We ran r2SCAN on Ba₄PdAu [C2/c] and found that its lattice constant a is 9.456 Å, its lattice constant b is 18.61 Å, its lattice constant c is 8.019 Å, its density is 4.955 g/cm³, its mean distance to the nearest neighbour is 3.167 Å and its β of the conventional cell is 125.9 °.